First-principles data

## MgBa3O4 (No. 221)
MACE-MPA-0 (machine-learned potential) results
remark: doubtful: the cell and its end members may not have kept one structure
MgO–BaO mixing energy (Fm-3m endmembers as reference): 329.3 meV/atom

## MgBaO2 (No. 123)
rigid-ion Morse (force field) results
remark: doubtful: the cell and its end members may not have kept one structure
MgO–BaO mixing energy (Fm-3m endmembers as reference): 568.8 meV/atom

## Mg3BaO4 (No. 221)
r2SCAN+D4 results
remark: doubtful: the cell and its end members may not have kept one structure
MgO–BaO mixing energy (Fm-3m endmembers as reference): 735.5 meV/atom